Computed values

Mg2TiHfO6 (R3) | SevenNet-l3i5+D3(BJ) (machine-learned potential) | atomic volume 10.9 Å3/atom
Sc2CN (R-3m, No. 166) | GGA-PBE | compression modulus 173 GPa
CdHgSTe (P3m1, No. 156), [0001] axis strained uniaxially by -0.5% | PBE0 | calculated E_g^dir 0.492 eV
Zr2RhAuSn2 (R3m, No. 160) | LDA | calculated energy band gap 0.94 eV
MnB2 (P6/mmm), +2.25% biaxial strain in the (0001) plane | GGA-PBEsol | magnetization M 0.00 μB/atom; vs observed: unstrained MnB2 (AlB2 type, P6/mmm): saturation moment per atom 0.0833 μB (bulk magnetic measurements)
γ-Si3N4 (Fd-3m, No. 227) | LDA | calculated density 4.061 g/cc | mean nearest-neighbour (NN) spacing 1.799 Å | cell length a 7.713 Å | average first-shell bond length around the Si site 1.847 Å; vs observed: density 4 g/cm³ (cubic spinel, X-ray density, X-ray diffraction), a = 7.734 Å (γ (cubic spinel), synchrotron radiation)
MgZnSi2O6 (R3), -3.6% uniaxial strain along [11-20], other dimensions held | HSE06 | calculated E_g^dir 7.093 eV
RuCo3 (R-3m), -1% biaxial strain in the (0001) plane | optB88-vdW | density of states within about 0.2 eV of the Fermi energy 1.365 states/eV per atom | mean magnitude of the group velocity on the Fermi surface 3.094 10⁵ m/s | spin polarization P close to the Fermi level -30.10 % | largest single-site spin moment (m_max) 1.541 μB